DFT results

Task: estimate the LAK on r2SCAN geometries result for an O atom (bonded to 3 Ga; 3.66 Å from the defect) at interstitial H (charge +1; as a hydroxyl; nearest metals Ga at 2.4 Å, Ga at 2.6 Å, Ga at 2.6 Å, Ga at 3.1 Å and Ga at 3.4 Å) in am-Ga2O3 (remark: such values missed their lab check; a learned potential made the glass; includes a lasting rearrangement of the glass).
Answer: NQCC C_Q for ¹⁷O 5.43 MHz